Within ωB97M-V/SMD//B3LYP-D4, transition state 2 of the SiF₃-N(SiH₃)₂ + OH⁻ reaction in water (Si-N cleavage, silicon nitride cluster model) (4 further explicit waters, etchant at 1 mol/L, associative path; at this point: 2 H transfers) is found to have a Wiberg bond order between the central Si and the leaving N of 0.74, an IAO charge on the central Si atom of 1.97 e and an IAO-derived partial atomic charge on the N being displaced of -1.34 e.
Within ωB97M-V/SMD//B3LYP-D4, the third transition state in the aqueous cleavage of the Si-N bond of Si(OSiH3)(NH2)2-NHSiH3 (a cluster model of silicon oxynitride) by H2F3⁻ (3 further explicit waters, etchant at 1 mol/L, associative path; at this point: Si-F forms) is found to have a Wiberg bond order between the central Si and the leaving N of 0.78, an IAO charge on the central Si atom of 1.81 e, an IAO-derived partial atomic charge on the N being displaced of -1.16 e and a WBI of the forming Si–F bond of 0.10.
the second transition state in the aqueous cleavage of the Si-N bond of Si(OSiH3)3-NHSiH3 (a cluster model of silicon oxynitride) by F⁻ with NH4⁺ (3 further explicit waters, etchant at 1 mol/L, its parts already together, associative path; at this point: H transfer) was studied in ωB97M-V/SMD//B3LYP-D4, where its Wiberg bond order between the central Si and the leaving N equals 0.54, its IAO charge on the central Si atom equals 1.85 e and its IAO-derived partial atomic charge on the N being displaced equals -1.06 e.